First-principles data

r²SCAN gives CeYb4O5 (space group I4/m, #87) a volume per atom of 14.1 Å³ per atom.
r²SCAN gives Ba2CuTeO6 (space group C2/m, #12) a theoretical density of 6.58 g/cm³, an E_hull (compound itself excluded from the hull) of -19 meV atom⁻¹ and an E_coh per atom of 4.73 eV per atom.
r2SCAN+U gives LiCrVF6 (space group P4_2nm, #102) a max. atomic moment of 2.49 μB, a volume magnetization μ0M of 0.70 T and an energy by which FM order is favored over the best competing order of 1.5 meV per magnetic atom.
r2SCAN+U predicts that cobalt manganite (CoMn2O4) (space group Cm, #8) has a formation enthalpy of -1.81 eV per atom.
r²SCAN predicts that FeNiSi (space group P63/mmc) has a magnetic moment of 0.00 μB per atom.
HSE06 gives HgAu2S2 (space group P21) a computed direct gap Eg^dir of 1.94 eV.
r²SCAN predicts that U4Ru7Ge6 (space group Im-3m) has a volume per atom of 17.1 Å³ per atom.
r²SCAN gives Mn3PtB2 (space group Amm2, #38) (spin-unpolarized) a computed E_gap of 0.00 eV.